First-principles data

the gas-phase abstraction Ru(CH3)Cp(CO)2 + OH → Ru(CH2)Cp(CO)2 + H2O was studied in PW6B95-D3(BJ)//ωB97X-D3(BJ) (remark: the same calculation in ωB97M-V missed its lab check on transition metals' reaction enthalpies), where its reaction enthalpy ΔHr (298 K) equals -73.2 kJ/mol.
Bis(ethylbenzene)molybdenum adsorbed on a full inhibitor layer of aniline (bound by aniline → C6H6N* + ½ H2; 2.0 per nm²), less one molecule per cell, on clean W(110) (1.48 nm² surface unit cell) was studied in optB88-vdW//r2SCAN+rVV10 (remark: not checked against measurements; a structure isn't fully relaxed), where its non-dissociative adsorption energy (negative if bound) equals -3.07 eV.